Calculated properties

Formula  Space group  Theory  Result
C10H10N6O  C2/c  r2SCAN+rVV10  effective mass of electrons 4.90 mₑ
Fr2TlScBr6  Fm-3m  r2SCAN + SOC  E<sub>g</sub> (r2SCAN+SOC) 3.13 eV
Ac<sub>2</sub>SbH<sub>3</sub>  C2/m  r2SCAN shifted to the HSE06 gap  long-wavelength limit of the optical refractive index n<sub>∞</sub> 3.08; electronic contribution to the dielectric constant 9.46; real part of the complex refractive index at 589 nm 3.76; long-wavelength Δn 0.112; Δn at 589 nm 0.227; threshold energy for direct absorption of 1 per micrometer 1.56 eV
thallium lead copper fluoride (Tl<sub>2</sub>PbCuF<sub>6</sub>)  P-1  r2SCAN+U  absolute value of the nuclear quadrupole coupling constant of copper 125 MHz; highest ν<sub>NQR</sub>(Cu) 62.7 MHz